DFT results

r2SCAN+rVV10 predicts that the (001) surface of Th$_{2}$CrN$_{3}$ (Immm) has a work function Φ of 2.07 eV.